Within r²SCAN+rVV10, the reaction O-H* + RuCp2 → O-Ru(C5H5)* + CpH (RuCp2 = bis(cyclopentadienyl)ruthenium) at a full inhibitor layer of bis(dimethylamino)dimethylsilane (bound by SiMe2(NMe2)2 + H* → SiC4H12N* + C2H7N; 2.1 per nm²) on amorphous SiO2 with 4.1 OH per nm² (1.45 nm² cell) (remark: not checked against measurements; an unconfirmed saddle; one patch of a glass that a learned potential made; the slab has a lower form) is found to have a saddle-point energy relative to the isolated reactants of 1.72 eV, an activation energy from the adsorbed state of 2.44 eV and a change in transition-state energy due to the inhibitor (inhibited − uninhibited, most favorable site on each) of 1.13 eV. Within rev-vdW-DF2//r²SCAN+rVV10, the reaction O-H* + MoCl5 → O-MoCl4* + HCl at a full inhibitor layer of 1,2,4-triazole (bound by triazole + OH* → C2H2N3* + H2O; 2.7 per nm²) on amorphous Al2O3 with 7.2 OH per nm² (1.11 nm² cell) (remark: not checked against measurements; one patch of a glass that a learned potential made; the slab has a lower form) is found to have a saddle-point energy relative to the isolated reactants of -0.23 eV, an activation energy from the adsorbed state of 1.29 eV, a change in transition-state energy due to the inhibitor (inhibited − uninhibited, most favorable site on each) of 0.78 eV, a ΔE, separated reactants → adsorbed products of -1.07 eV and a reaction energy including product desorption, relative to the separated reactants of -0.77 eV. Within rev-vdW-DF2//r²SCAN+rVV10, the reaction [C6H13S]* + Ru(tmm)(CO)3 → [C6H13S]Ru(tmm)(CO)2* + CO (Ru(tmm)(CO)3 = tricarbonyl(trimethylenemethane)ruthenium) at a full inhibitor layer of hexanethiol (bound by HexSH → C6H13S* + ½ H2; 5.6 per nm²) on bare TiN(100) (1.78 nm² cell) (remark: not checked against measurements; from a constrained structure, not a true saddle) is found to have a saddle-point energy relative to the isolated reactants of 6.70 eV. The reaction Si(OH)(OtBu)3 → C12H27O4Si* + H* (by C-H scission; Si(OH)(OtBu)3 = tris(tert-butoxy)(hydroxy)silane) on bare W(110) (1.13 nm² cell) was studied in optB88-vdW//r²SCAN+rVV10 (remark: r2SCAN+rVV10 missed its lab check on barriers; crowded by its periodic images), where its saddle-point energy relative to the isolated reactants equals -1.09 eV. The reaction RuO4 → RuO4* (in which the surface's Si-N bond parts) on amorphous Si3N4 with 4.3 NH2 and 4.3 NH per nm² (1.16 nm² cell) was studied in r²SCAN+rVV10 (remark: this method missed its lab check on barriers; an unconfirmed saddle; its edge-sharing tetrahedra may be unusually reactive; one patch of a glass that a learned potential made; the slab has a lower form), where its saddle-point energy relative to the isolated reactants equals 0.40 eV. The reaction [C3H8N]* + HfCp(NMe2)3 → NMe2* + [C3H8N]Hf(C5H5)(NMe2)2* (HfCp(NMe2)3 = (cyclopentadienyl)tris(dimethylamido)hafnium) at a full inhibitor layer of trimethylamine (bound by NMe3 → C3H8N* + ½ H2; 3.2 per nm²), less one molecule per cell, on Ru (0001), bare (1.57 nm² cell) was studied in r²SCAN+rVV10 (remark: not checked against measurements; an unconfirmed saddle), where its saddle-point energy relative to the isolated reactants equals 0.83 eV and its activation energy from the adsorbed state equals 1.90 eV. Within rev-vdW-DF2//r²SCAN+rVV10, the reaction [I]* + Hf(NMe2)4 → NMe2* + [I]Hf(NMe2)3 (Hf(NMe2)4 = tetrakis(dimethylamido)hafnium) at a full inhibitor layer of iodoethane (bound by EtI → C2H5* + I*; 1.7 per nm²), less one molecule per cell, on amorphous HfO2 surface bearing 6.7 OH groups per nm² (1.19 nm² cell) (remark: not checked against measurements; from a constrained structure, not a true saddle; one patch of a glass that a learned potential made; the constraint may raise the top) is found to have a saddle-point energy relative to the isolated reactants of -0.09 eV and an activation energy from the adsorbed state of 1.05 eV. The reaction [C4H9S]* + MoO2Cl2 → Cl* + [C4H9S]MoO2Cl at a full inhibitor layer of butanethiol (bound by BuSH → C4H9S* + ½ H2; 6.1 per nm²), less one molecule per cell, on bare Cu(111) (1.48 nm² cell) was studied in r²SCAN+rVV10 (remark: not checked against measurements; the top may be a constrained point on the way into the layer), where its saddle-point energy relative to the isolated reactants equals -0.72 eV.